a-In-Zn-O (cation ratio In:Zn = 1:5), Zn atom (bonded to 4 O; 3.67 Å from the defect) at an O vacancy (charge 0; the missing O was bonded to 4 Zn; nearest metals Zn at 1.6 Å, Zn at 1.7 Å, Zn at 1.8 Å, Zn at 2.5 Å and In at 3.0 Å) | HSE06 on r2SCAN geometries (remark: such values missed their lab check; a learned potential made the glass; it may ionize in a larger cell) | quadrupole coupling C_Q of ⁶⁷Zn 14.9 MHz